r2SCAN+rVV10 run on monoclinic MoBi₂S (space group C2/m) finished: lightness (L*) = 78, a* = 0.00, b* value = 3, chroma in the CIE L*a*b* colour space = 3
r2SCAN run on Y2Mn2B2C (space group C2/m) finished: centroid of the occupied C 2p PDOS (EF = 0) = -3.67 eV
r2SCAN run on cubic Ni₂ZnGa (space group Fm3̄m) finished: imaginary dielectric function ε2 (interband only) at 3 eV = 5.7, imaginary dielectric function ε2 (interband only) at 5 eV = 6.5
r2SCAN run on monoclinic Sr₃Ir₂C (space group C2/c) finished: C-site Vzz = -4.56 ×10²¹ V/m², quadrupole asymmetry parameter for carbon = 0.09
r2SCAN run on monoclinic K₂Na₂F₅ (space group C2/m) finished: saturation magnetization = 0.083 T
r2SCAN run on BaAg2In10 (space group Fmmm) finished: second-order elastic constant C11 = 74.3 GPa, second-order elastic constant C12 = 33.1 GPa, second-order elastic constant C13 = 34.0 GPa, second-order elastic constant C22 = 77.1 GPa, second-order elastic constant C23 = 33.5 GPa, second-order elastic constant C33 = 47.9 GPa
r2SCAN+rVV10 run on tetragonal RbNaMg₂P₂ (space group P4mm) finished: volume = 25 Å³ per atom
r2SCAN run on tetragonal La₂Pt₄GeP₃ (space group P4̄m2) finished: Drude plasma frequency = 3.94 eV, root-mean-square Fermi velocity = 5.48 ×10⁵ m/s, ρλ = 18.4 ×10⁻¹⁶ Ω m², minimum plasma frequency = 2.86 eV, maximum Drude plasma frequency = 4.38 eV, ρ0λ along the best axis = 15.0 ×10⁻¹⁶ Ω m²
r2SCAN run on monoclinic Zn₂AlAsO₆ (space group C2/c) finished: me* (DOS) = 0.32 m_e, effective density of states in the conduction band at room temperature = 4.5e+18 cm^-3, energy difference between the first and second conduction bands = 2.18 eV, effective mass of holes = 3.1 m_e, hole DOS mass mdh = 12 m_e, effective density of states for holes at room temperature = 1.1e+21 cm^-3
r2SCAN+U shifted to the HSE06 gap run on rhombohedral Li₂MnGeCl₆ (space group R3) finished: zero-frequency electronic refractive index = 1.94, high-frequency relative permittivity = 3.78, refractive index at 589 nm = 2.00, birefringence in the long-wavelength limit = 0.003, birefringence at 589 nm = 0.001, νd = 22
r2SCAN run on CaYPtCu (space group F-43m) finished: PDOS(EF) of calcium 3d orbitals per eV per atom of Ca = 0.40, PDOS(EF) of yttrium 4d orbitals per eV per atom of Y = 0.94, PDOS(EF) of platinum 5d orbitals per eV per atom of Pt = 0.16, PDOS(EF) of copper 3d orbitals per eV per atom of Cu = 0.089
r2SCAN+rVV10 run on tetragonal CsCaI₂Br (space group P4/mmm) finished: calculated SOC-corrected minimum direct gap = 4.22 eV